Simulation summary

compound & symmetry & system & theory & remark & result \\
\hline
LaY3Sb3Bi & Immm & - & DFT (PBEsol) & - & computed energy gap 0.0 eV \\
Mg3Nb6O11 & P-3m1 & Pd substituting for Nb, 1 in 12 & DFT (PBEsol) & - & energy of substitution 3.5 eV \\
Fe5Co4Ni & P4/m & neutral Ni-on-Co antisite defect (NiCo), 30-atom supercell & r2SCAN meta-GGA & - & average DOS within approximately ±0.4 eV of the Fermi level 0.685 states/eV per atom; spin polarization near the Fermi level -61.67 %; net spin magnetic moment per cell 67.32 Bohr magnetons; maximum atom-resolved spin moment 2.999 Bohr magnetons \\
Sn3GeSSe7 & Cm & P substituting for Se (site 6 of 7), 1 in 21 & HSE06+D3(BJ) & - & energy of substitution 2.1 eV \\
Sc4In2O(0 0 1) surface & I4/mmm & film thickness 15.1 Å & r2SCAN meta-GGA & - & avg. NN distance r_NN 2.484 Å; vertical distance between the film's topmost and bottommost nuclei 12.33 Å; separation of the closest pair of atoms 2.164 Å \\
MnBi2Te4 & P-1 & neutral Mn vacancy (VMn) (site 2 of 2), 28-atom supercell & r2SCAN meta-GGA & not the ground state & average outward breathing displacement of the defect's nearest neighbours 0.099 Å; maximum atomic displacement in the host lattice 0.196 Å \\
HfPt7 & C2/m & neutral N interstitial (N_i), 32-atom simulation cell, Pt-rich chemical potentials & r2SCAN+D3(BJ)+SOC & doubtful: it includes the strain energy of another functional's geometry & defect formation energy 2.6 eV \\
Cd3STe2 & P3m1 & - & r2SCAN+D3(BJ)-ATM & - & computed energy gap 0.6 eV \\
Zn2Al3 & P-3m1 & neutral Zn-on-Al antisite defect (ZnAl) (next to 6 Al and 6 Zn), 35-atom supercell & r2SCAN+rVV10 & - & average DOS within approximately ±0.4 eV of the Fermi level 0.344 states/eV per atom \\
BaZrIr & P4/nmm & (100) surface, 11.7 Å film & r2SCAN meta-GGA & - & average DOS within approximately ±0.2 eV of the Fermi level 1.164 states/eV per atom \\
HfSTe & P21/m & neutral S self-interstitial (S_i), pure-element reservoirs, 24-atom supercell & r2SCAN+D3(BJ)+SOC & doubtful: it includes the strain energy of another functional's geometry & defect formation energy 0.9 eV \\
Ti5WGe2Si2(1 0 0) surface & Cmmm & film thickness 7.1 Å & HSEsol & - & electron work function 3.9 eV \\
Fr4RbBr5 & Immm & (010) surface, 14.5 Å film & HSE06 hybrid DFT & - & avg. NN distance r_NN 3.631 Å; vertical distance between the film's topmost and bottommost nuclei 11.17 Å; separation of the closest pair of atoms 3.523 Å \\
NbS2F2 & P-1 & sheet, 2 layers & DFT-LDA & - & computed minimum direct energy gap 1.767 eV \\
orthorhombic AlBiO4 & Cmmm & neutral Al-on-Bi antisite, simulation box of 24 atoms & r2SCAN meta-GGA & - & net spin magnetic moment per cell 1.969 Bohr magnetons; maximum atom-resolved spin moment 0.725 Bohr magnetons \\
Y6Al2C(1 1 1) surface & Fm-3m & film thickness 16.6 Å & HSE06 hybrid DFT & - & computed energy gap 0.0 eV \\
WRhPt(1 0 0) surface & Imm2 & film thickness 4.1 Å & DFT (PBEsol) & - & surface energy γ 3.0 J/m² \\
Ga2AlBAs4 & P-42m & - & r2SCAN meta-GGA & - & computed widest band gap in the vicinity of the Fermi level 0.790 eV; computed highest occupied to lowest unoccupied eigenvalue gap 0.790 eV \\
Cs4Au2AsBi & Amm2 & - & HSE06 hybrid DFT & - & unit-cell edge length a 7.201 Å; lattice parameter b 11.56 Å; c 7.982 Å \\
VTaNbC3 & P3m1 & - & r2SCAN meta-GGA & - & E_form -0.6 eV atom⁻¹ \\
PdAu3 & Pmm2 & neutral Au vacancy (site 1 of 3), 32-atom cell, Pd-rich & PET-MAD-S 1.6 (machine-learned potential) & - & defect formation energy 0.6 eV \\
In8PAs3Sb4 & R3m & neutral P self-interstitial (P_i), pure-element reservoirs, 48-atom supercell & r2SCAN+rVV10 & doubtful: it includes the strain energy of another functional's geometry & defect formation energy 1.8 eV \\
CaHfN2 & R-3m & Mg substituting for Ca, 1 in 16 & PET-OMat-S+D3(BJ) (machine-learned potential) & - & energy of substitution 1.0 eV \\
BiSbSe3 & Pmn21 & - & PET-OMat-S+D3(BJ) (machine-learned potential) & - & volume 27 A^3/atom \\